Simulation summary

At the PET-OMat-S (machine-learned potential) level, AgGa4 [Ccce] shows a highest Gamma-point phonon wavenumber of the calculated cell of 170.8 cm-1. At the MACE-MPA-0 (machine-learned potential) level, O2SbSe2V [Cmmm] shows a highest Gamma-point phonon wavenumber of the calculated cell of 406.3 cm-1. According to GGA-PBE, rhombohedral antimony [R-3m] has a highest Gamma-point phonon wavenumber of the calculated cell of 148.6 cm-1. According to PET-OMat-S (machine-learned potential), a two-dimensional crystal of tungsten disulphide (WS2) has a highest Gamma-point phonon wavenumber of the calculated cell of 415.0 cm-1. According to PET-OMat-S (machine-learned potential), CdS [I-4m2] (on the lattice of MnS) (remark: doubtful) has a highest Gamma-point phonon wavenumber of the calculated cell of 336.5 cm-1. As measured, unstrained FeF3 (rhombohedral, R-3c) has an ordered moment of 4.45 μB (for Fe, neutron diffraction). According to GGA-PBE, alpha-iron trifluoride (+1.5% (0001) biaxial strain) has a highest Gamma-point phonon wavenumber of the calculated cell of 567.9 cm-1, a maximum local spin moment of 3.818 μ_B, a ΔE vs. the undeformed cell of 0.503 meV/atom and a mean biaxial stress (tension positive) of 0.378 GPa. At the SevenNet-l3i5 (machine-learned potential) level, NaFeBr4 [P4/mmm] shows a highest Gamma-point phonon wavenumber of the calculated cell of 215.4 cm-1. At the MACE-MPA-0 (machine-learned potential) level, FeNbS4 [Cmmm] shows a highest Gamma-point phonon wavenumber of the calculated cell of 350.6 cm-1.